Calculated properties

At the RPBE at r²SCAN's lattice level, the Si_Y–N_O pair in bixbyite Y2O3 (charge +3, C1 symmetry, local vibrational mode: the 3rd highest of 5) (remark: its lab check passed, but had no case like this) shows a ν_harm of 831 cm^-1.
According to HSE06 hybrid DFT, the Va_O–Sn_Ga pair in monoclinic Ga2O3 (CN(Ga site) = 4 O at 1.84 Å on average, CN(O site) = 3 Ga at 1.91 Å on average, total moment 1 μ_B in the +2 charge state and 0 μ_B in the +1 charge state, using the metastable structure of the +2 charge state) (remark: one charge is never the lowest (negative U); the pair isn't bound at some charges) has a mass-weighted structural difference ΔQ = (Σ m_i ΔR_i²)^½ between charge states +2 and +1 of 3.21 amu^½ Å and a maximum atomic displacement between charge states +2 and +1 of 0.22 Å.
At the r²SCAN on HSE06 geometries level, the Va_Hf–W_Hf pair in monoclinic HfO2 in P21/c, no. 14 (-3 charge state, S = 1/2, symmetry close to C1) shows a total spin population on the Hf atoms of 0.06 electrons, a total spin population on the O atoms of 0.24 electrons and a total spin population on the W atoms of 0.71 electrons.
According to HSE06 hybrid DFT, the H_i–Be_B pair in BN in F-43m, no. 216 (charge -1, spin 1/2, about C3v symmetry, nucleus: N with 3 B at 1.51 to 1.54 Å and 1 Be at 1.68 Å, 1.84 Å from the atom with the most spin, mean of 3 alike) (remark: this charge is never the stable one) has a ¹⁴N A-tensor eigenvalue of smallest magnitude of 24.0 MHz, a principal component of A(¹⁴N) with the second-largest magnitude of 24.1 MHz, an A(¹⁴N) principal value (largest in magnitude) of 34.3 MHz and a part of the ¹⁴N hyperfine constant a_iso due to core-electron spin polarization of -2.65 MHz.